Computed values

Task: estimate the r²SCAN result for MgAl2SnP4 (space group Pc).
Answer: magnetization M 0.0 μB/atom

Q: What does r²SCAN give for the (010) surface of InAl2BO6 (space group Pnma)?
A: The ionization energy is 7.2 eV.

Q: What does r²SCAN give for Ac6AsS5 (space group P4/mmm, No. 123)?
A: The theoretical density is 7.56 g/cm3, the energy above the convex hull of competing phases is 13 meV per atom, the cohesive energy is 5.44 eV/atom and the N(EF) is 0.43 per eV per atom.

Task: estimate the HSE result for MgSi20As24 (space group C2/m, No. 12).
Answer: computed VBM–CBM gap 1.1 eV

Q: What does r²SCAN give for the Pr-Pd-Be compound PrPd3Be2 (space group P6/mmm, No. 191)?
A: The bulk modulus B0 is 134 GPa.

Task: estimate the G₀W₀@r2SCAN (with r2SCAN's spin-orbit coupling added) result for Se2O5 (space group P21/c).
Answer: computed G0W0+SOC direct band gap 5.74 eV and computed difference between the direct and fundamental band gaps (G0W0+SOC) 0.00 eV

Q: What does r²SCAN give for copper hafnium tantalum oxide (Cu3HfTa3O12) (space group R-3, No. 148)?
A: The theoretical density is 8.38 g/cm3, the energy above the convex hull of competing phases is 337 meV per atom, the cohesive energy is 6.17 eV/atom and the N(EF) is 0.22 per eV per atom.

Q: What does r²SCAN give for HfPd5Sb2 (space group I4/mmm)?
A: The computed VBM–CBM gap is 0.0 eV.

Q: What does r²SCAN give for lithium calcium aluminum silicide (LiCa2AlSi2) (space group Pmc21, No. 26)?
A: The magnetization M is 0.0 μB/atom.

Task: estimate the r²SCAN result for ordered MgSe0.5S0.5 (space group P-4m2, No. 115).
Answer: magnetization M 0.0 μB/atom

Task: estimate the r²SCAN result for Ga2GeO5 (space group P-6, No. 174).
Answer: theoretical density 4.58 g/cm3, energy above the convex hull of competing phases 67 meV per atom and cohesive energy 4.89 eV/atom
Experiment gives Ga2GeO5 (Pnnm) a density of 4.98 g/cm³.

Q: What does r²SCAN give for strontium beryllium oxide (SrBe4O5) (space group Cmm2, No. 35)?
A: The modulus of elasticity in shear is 59 GPa and the Young's modulus E is 151 GPa.

Q: What does r²SCAN give for the Ni-Pb compound NiPb (space group P4/nmm, No. 129)?
A: The modulus of elasticity in shear is 19 GPa and the Young's modulus E is 51 GPa.

Task: estimate the DFT-LDA result for Sc2Hf6N7 (space group Fm-3m).
Answer: magnetization M 0.0 μB/atom

Q: What does r²SCAN give for half-Heusler HfPtPb (space group F-43m)?
A: The E_f is -0.8 eV/atom.

Q: What does r2SCAN+rVV10 give for Zr5TlB8Bi (space group P-6m2)?
A: The average volume per atom is 13 A^3/atom.